Q: What does scalar-relativistic MP2 give for a pair of neutral Mn and Ni atoms in vacuum (lowest state found, E(AB) − E(A) − E(B)) (remark: not checked against measurements; far from CCSD(T), as second order isn't enough)?
A: The interaction energy at a separation of 1.1 Å is 35.62 eV, the interaction energy at a separation of 1.2 Å is 19.82 eV and the interaction energy at a separation of 1.3 Å is 11.14 eV.

Q: What does scalar-relativistic PBE0 give for a pair of neutral B and Ag atoms in vacuum (lowest state found, E(AB) − E(A) − E(B)) (remark: not checked against measurements)?
A: The interaction energy at a separation of 0.125 Å is 10713.6 eV, the interaction energy at a separation of 0.15 Å is 7779.6 eV, the interaction energy at a separation of 0.2 Å is 4605.1 eV, the interaction energy at a separation of 0.25 Å is 2923.9 eV, the interaction energy at a separation of 0.3 Å is 1921.7 eV and the interaction energy at a separation of 0.35 Å is 1307.9 eV.